Simulation summary

We ran Hartree-Fock on Yb2NaKSe4 in P-3m1 (superlattice with 2/2 periodicity) (remark: doubtful: differences from other cells or methods may come from unequal k-meshes, smearings or other settings; 4f levels left out) and found that its calculated energy gap is 8.76 eV.